Task: estimate the r²SCAN result for AuPt3 [R3m, No. 160] (remark: the magnetic order is undecided).
Answer: largest atomic moment 0.29 μB, magnetisation 0.11 T, size of the spin polarisation at Fermi level 19 % and lead of parallel spins over the best other order 2 meV per magnetic atom

Task: estimate the r2SCAN+U result for Mo3Ni2Cu2O12 [C2/c, No. 15].
Answer: largest atomic moment 1.71 μB, magnetisation 0.00 T and lead of parallel spins over the best other order -2 meV per magnetic atom

Q: What does r2SCAN+U give for NiSrP2O7 [P2_1/c, No. 14] (remark: the magnetic order is undecided)?
A: The largest atomic moment is 1.71 μB, the magnetisation is 0.00 T and the lead of parallel spins over the best other order is -1 meV per magnetic atom.

Task: estimate the r²SCAN result for Ta3Sr11O18 [P321, No. 150].
Answer: largest atomic moment 0.22 μB, magnetisation 0.00 T and lead of parallel spins over the best other order -31 meV per magnetic atom

Q: What does HSE give for Al7GeV7BO28 [P1] (remark: the magnetic order is undecided)?
A: The largest atomic moment is 1.48 μB, the magnetisation is 0.07 T and the lead of parallel spins over the best other order is -5 meV per magnetic atom.

Task: estimate the r²SCAN result for Al5Co4Si [P3m1, No. 156] (remark: the magnetic order is undecided).
Answer: largest atomic moment 0.39 μB, magnetisation 0.10 T, size of the spin polarisation at Fermi level 24 % and lead of parallel spins over the best other order 2 meV per magnetic atom

Task: estimate the r²SCAN result for Zr3Co2CuSn3 [Imm2].
Answer: largest atomic moment 0.83 μB, magnetisation 0.00 T, size of the spin polarisation at Fermi level 0.00 % and lead of parallel spins over the best other order -12 meV per magnetic atom

Task: estimate the r2SCAN+U+rVV10 result for Fe5O6 [P1, No. 1].
Answer: largest atomic moment 3.85 μB, magnetisation 0.00 T and lead of parallel spins over the best other order -114 meV per magnetic atom

Task: estimate the r²SCAN result for Mn3Al2Te6 [P-31c] (remark: the magnetic order is undecided).
Answer: largest atomic moment 4.37 μB, magnetisation 0.48 T, size of the spin polarisation at Fermi level 99 % and lead of parallel spins over the best other order 0.0 meV per magnetic atom

Q: What does r²SCAN give for CuSc3O6 [Ia-3]?
A: The largest atomic moment is 1.00 μB, the magnetisation is 0.00 T and the lead of parallel spins over the best other order is -9 meV per magnetic atom.

Q: What does r²SCAN give for Ni5Ir10Au3 [P-3m1] (remark: the magnetic order is undecided)?
A: The largest atomic moment is 0.70 μB, the magnetisation is 0.11 T, the size of the spin polarisation at Fermi level is 9 % and the lead of parallel spins over the best other order is -2 meV per magnetic atom.

Task: estimate the r2SCANh result for Mo8InPr4Li3O32 [C2, No. 5] (remark: 4f moments left out).
Answer: largest atomic moment 0.42 μB, magnetisation 0.00 T and lead of parallel spins over the best other order -4 meV per magnetic atom

Q: What does r²SCAN give for Fe2NiPd [Pmma]?
A: The largest atomic moment is 3.12 μB, the magnetisation is 1.66 T, the size of the spin polarisation at Fermi level is 41 % and the lead of parallel spins over the best other order is 10.4 meV per magnetic atom.

Q: What does r2SCAN+U give for FeCr(PO4)2 [C2/m]?
A: The largest atomic moment is 3.99 μB, the magnetisation is 0.00 T and the lead of parallel spins over the best other order is -10 meV per magnetic atom.

Task: estimate the r²SCAN result for Co2FeTa [P4/mmm, No. 123].
Answer: largest atomic moment 3.15 μB, magnetisation 1.47 T, size of the spin polarisation at Fermi level 23 % and lead of parallel spins over the best other order 10 meV per magnetic atom

Q: What does MS2 give for CrTaO4 [I41md]?
A: The largest atomic moment is 2.34 μB, the magnetisation is 0.00 T and the lead of parallel spins over the best other order is -3 meV per magnetic atom.